We ran HSE06 on a (110) slab of Co₂ZnGe in P4/mmm (6.0 Å thick) (remark: doubtful: it includes the strain energy of another functional's geometry) and found that its surface energy per unit area is 1.5 J/m^2. We ran LDA on a (101̄0) slab of Fe₇Co₂ in P3̄m1 (3.4 Å thick) (remark: doubtful: it includes the strain energy of another functional's geometry) and found that its surface energy per unit area is 3.9 J/m^2. When a (101) slab of Pt₃Ga in I4/mcm (11.2 Å thick) is calculated with r2SCAN+SOC (remark: doubtful: it includes the strain energy of another functional's geometry), the surface energy per unit area is 1.6 J/m^2. When a (110) slab of SrBiO₂Br in P2₁/m (10.8 Å thick) is calculated with r2SCAN+rVV10, the surface energy per unit area is 0.6 J/m^2. When the (11-20) surface of AgInSn in R3m (8.4 Å film) is calculated with r²SCAN, the surface energy per unit area is 0.3 J/m^2. When a (001) slab of FeCo₄Ni₇ in P1̄ (6.0 Å thick) is calculated with PBEsol, the surface energy per unit area is 2.4 J/m^2. We ran PBEsol on the (11-20) surface of Nb4V2Mo3 in P-3m1 (9.0 Å film) and found that its surface energy per unit area is 2.7 J/m^2. We ran HSE06 on the (100) surface of MgHg2S3 in Cmc21 (12.3 Å film) and found that its surface energy per unit area is 0.2 J/m^2.